Simulation summary

Zr3Rh4Ge2Si2 (Immm) by r2SCAN → ωp 3.12 eV, r.m.s. Fermi speed 3.51 ×10⁵ m/s, resistivity–mean free path product (ρλ) 20.5 ×10⁻¹⁶ Ω m², smallest principal plasma frequency 2.35 eV, maximum plasma frequency 4.15 eV, ρ × λ (best axis) 12.9 ×10⁻¹⁶ Ω m²
FeCoB2 (Pmn2_1) by r2SCAN → ωp 2.97 eV, r.m.s. Fermi speed 2.42 ×10⁵ m/s, resistivity–mean free path product (ρλ) 15.3 ×10⁻¹⁶ Ω m², smallest principal plasma frequency 2.84 eV, maximum plasma frequency 3.11 eV, ρ × λ (best axis) 12.5 ×10⁻¹⁶ Ω m²
Ca2AuZn3Ge4 (P-4m2) by r2SCAN → ωp 4.54 eV, r.m.s. Fermi speed 7.64 ×10⁵ m/s, resistivity–mean free path product (ρλ) 20.2 ×10⁻¹⁶ Ω m², smallest principal plasma frequency 2.59 eV, maximum plasma frequency 5.25 eV, ρ × λ (best axis) 15.4 ×10⁻¹⁶ Ω m²
La3Mg2Ga (P-3m1) by r2SCAN → ωp 2.92 eV, r.m.s. Fermi speed 3.12 ×10⁵ m/s, resistivity–mean free path product (ρλ) 19.1 ×10⁻¹⁶ Ω m², smallest principal plasma frequency 2.90 eV, maximum plasma frequency 2.93 eV, ρ × λ (best axis) 18.9 ×10⁻¹⁶ Ω m²
WCrCoIr (Pmmm) by r2SCAN → ωp 5.31 eV, r.m.s. Fermi speed 4.28 ×10⁵ m/s, resistivity–mean free path product (ρλ) 8.36 ×10⁻¹⁶ Ω m², smallest principal plasma frequency 4.98 eV, maximum plasma frequency 5.74 eV, ρ × λ (best axis) 7.84 ×10⁻¹⁶ Ω m²
Y3Au4Sn2Si2 (Immm) by r2SCAN → ωp 2.70 eV, r.m.s. Fermi speed 4.71 ×10⁵ m/s, resistivity–mean free path product (ρλ) 37.2 ×10⁻¹⁶ Ω m², smallest principal plasma frequency 1.74 eV, maximum plasma frequency 3.93 eV, ρ × λ (best axis) 19.7 ×10⁻¹⁶ Ω m²
LaPtGe (P-6m2) by r2SCAN → ωp 3.63 eV, r.m.s. Fermi speed 4.29 ×10⁵ m/s, resistivity–mean free path product (ρλ) 19.1 ×10⁻¹⁶ Ω m², smallest principal plasma frequency 1.40 eV, maximum plasma frequency 4.33 eV, ρ × λ (best axis) 13.7 ×10⁻¹⁶ Ω m²
HfCoSn (P-62m) by r2SCAN → ωp 2.09 eV, r.m.s. Fermi speed 3.59 ×10⁵ m/s, resistivity–mean free path product (ρλ) 42.9 ×10⁻¹⁶ Ω m², smallest principal plasma frequency 0.83 eV, maximum plasma frequency 3.42 eV, ρ × λ (best axis) 16.1 ×10⁻¹⁶ Ω m²